Computed values

| Crystal | Case | Functional | Remark | Result |
|---|---|---|---|---|
| a-InGaZnO4 cooled at a rate of 270 × 10¹² K/s | O atom (bonded to 2 In and 1 Ga; 3.10 Å from the defect) at an O vacancy (charge +2; the missing O was bonded to 1 In, 1 Ga and 2 Zn; nearest metals Zn at 1.6 Å, In at 2.3 Å, Zn at 2.3 Å, Ga at 2.7 Å and In at 3.4 Å) | HSE06 on r²SCAN geometries | such values missed their lab check; a learned potential made the glass | nuclear quadrupole coupling constant C_Q of ¹⁷O 4.79 MHz |
| acetic acid adsorbed on α-cristobalite SiO2(101) with 4.9 Si-CH3 per nm² | adsorbed without dissociation, 0.61/nm² | r²SCAN+rVV10 | - | shortest H···O hydrogen-bond distance in O-H···O, adsorbate as donor 1.80 Å; largest change in O-H bond length on adsorption 0.016 Å; largest change in C-O bond length on adsorption -0.014 Å; largest change in C-H bond length on adsorption 0.007 Å |